Compound  Symmetry  Method  Surface formation energy [J/m²]
(011)-oriented Nb2O2(SO4)3 surface  Pna21, orthorhombic  r2SCAN+rVV10  0.68
(010)-oriented Bi3SbTe2 surface  C2/c, monoclinic  r2SCAN+rVV10  0.33
(101)-oriented scheelite-type LiBiF4 surface  -  r²SCAN  0.43
(0001)-oriented BaMnTeO6 surface  P-31c, trigonal  r²SCAN  0.93
(132)-oriented In2AlP3 surface  Imm2, orthorhombic  r²SCAN  0.82
(211)-oriented Hf2NbSi2 surface  P4/mbm, tetragonal  r²SCAN  2.26
(013)-oriented CsPbLaF6 surface  Imm2, orthorhombic  r²SCAN  0.25
(001)-oriented K2Ga3 surface  I4/mmm, tetragonal  r²SCAN  0.34